First-principles data

bixbyite indium(III) oxide, nearest-neighbor Ge_In–N_O pair, charge +3, spin 1/2, on the In site with 6 O at a mean 2.19 Å, about C1 symmetry, nucleus: In with 5 O at 2.12 to 2.15 Å, 2.88 Å from the atom with the most spin
functional: r2SCAN on HSE06 geometries
remark: the isotropic part lacks core polarization
indium-115 isotropic HFC constant: -21.2 MHz
axial component of the ¹¹⁵In hyperfine tensor, (A∥ − a_iso)/2: 1.00 MHz